Calculated properties

Q: What does HSE give for MnFe5Pt2Ni8 [P1] (remark: doubtful: it includes the strain energy of another functional's geometry)?
A: The mixing energy relative to Fe₃PtNi₄ and Mn₃PtNi₄ in the C2/m structure is 16.11 meV per atom.